| crystal | space group | case | experimental value | functional | remark | result |
|---|---|---|---|---|---|---|
| TiGeSi | Fdd2 | - | - | r²SCAN | - | volume 14.9 Å³/atom |
| α-SnS | Pnma | neutral Li in an interstitial position, 32-atom cell | undoped SnS (orthorhombic, Pnma): band gap 1.1 eV (approximate) | rVV10 | - | calculated widest gap near the Fermi level 0.875 eV; calculated gap between filled and empty levels 0.000 eV |
| Cd2Zn2S3Se | Pm | neutral vacant S site (site 1 of 3), 32-atom cell, from the pure elements | - | r²SCAN | - | formation energy 2.36 eV |
| PtNiAl2 | P4/mmm | (110) face, 4.2 Å film | - | PBEsol | - | surface energy 1.55 J/m2 |
| Ta2F | Fmmm | neutral F interstitial, 36-atom cell, Ta-rich | - | PET-OMat-S (machine-learned potential) | - | formation energy -0.69 eV |
| Au3Y3Se5S | R3 | - | - | PET-OMat-S (machine-learned potential) | - | shear modulus (Hill average) 11.16 GPa; Young's modulus (Hill average) 30.08 GPa; highest zone-centre vibration of the computed cell 276.7 cm⁻¹; energy of mixing from AuYS2 and AuYSe2 in the P3m1 structure -16.30 meV/atom; Poisson's ratio (Hill average) 0.348; longitudinal speed of sound in a polycrystal 2.714 km/s |
| Hf2CN | P4/mmm | - | - | PET-OMAD-S (machine-learned potential) | - | elastic Debye temperature 515.2 K |
| D019 WIr3 | P6_3/mmc | (0001) face, 11.0 Å film | - | LDA | - | work function 5.71 eV |
| InGaAsP | P3m1 | (11-20) face, 6.2 Å film | - | LDA | doubtful: it includes the strain energy of another functional's geometry | surface energy 0.73 J/m2 |
| Ti3NbCN3 | R3m | - | - | MACE-MPA-0 (machine-learned potential) | - | shear modulus (Hill average) 161.1 GPa; Young's modulus (Hill average) 403.1 GPa; elastic constant C11 471.4 GPa; elastic constant C12 157.8 GPa; elastic constant C13 182.0 GPa; elastic constant C33 444.8 GPa |
| SbNbS4 | P-6m2 | substitutional Mo impurity at the Nb site, 1 in 4 | - | PBE | doubtful: it includes the strain energy of another functional's geometry | substitution energy 0.85 eV |
| Li3Sb | Pm-3m | neutral vacant Li site (site 1 of 2), 32-atom cell | - | revTPSS | - | density of states within about 0.4 eV of the Fermi level 0.428 states/eV per atom |
| K2Mg2SbAs | C2/c | substitutional S impurity at the As site, 1 in 4 | - | PBEsol | doubtful | substitution energy -0.16 eV |
| Ga2AsN | Cm | - | - | r²SCAN | - | energy of mixing from GaN and GaAs in the P63mc structure 202.3 meV/atom |
| B6P | R-3m | neutral B vacancy (next to 5 B and 1 P), 28-atom cell | undoped B6P (rhombohedral, R-3m): band gap 3.4 eV (298 K, indirect) | PBE | - | calculated widest gap near the Fermi level 0.680 eV; calculated gap between filled and empty levels 0.000 eV |
| NbSSe | - | isolated sheet | - | HSE06 | - | calculated band gap 0.00 eV |
| NbGe2 | I4/mmm | (001) face, 12.7 Å film | - | PBEsol | - | work function 4.19 eV |
| anatase TiO2 | I4_1/amd | (110) face, 5.3 Å film | bulk TiO2 (anatase, I41/amd): band gap 3.2 eV | PBEsol | - | calculated band gap 2.89 eV |
| alpha-SnO | P4/nmm | isolated sheet, 2 layers | SnO (P4/nmm): ionisation energy 4.65 eV (film, p-type, measured in air, photoelectron spectroscopy in air) | LDA | - | ionization energy 4.56 eV |
| LiAgTa2O6 | R3 | - | - | PBEsol | - | lattice constant a 5.343 Å; lattice constant c 13.85 Å |
| PdZrWS6 | Cm | - | - | PBE+D3(BJ) | - | density of states within about 0.4 eV of the Fermi level 0.206 states/eV per atom |
| B1 SrTe | - | (110) face, 4.8 Å film | - | RPBE | - | ionization energy 4.58 eV |
| FeB-type ZrGe | - | (100) face, 14.0 Å film | - | PBEsol | - | mean distance to the nearest neighbour 2.658 Å; distance between the film's outermost nuclei 12.31 Å; shortest distance between two atoms 2.591 Å |
| Fe3Pt3Sb2As | P-6 | - | - | PBE | - | formation energy 0.09 eV/atom |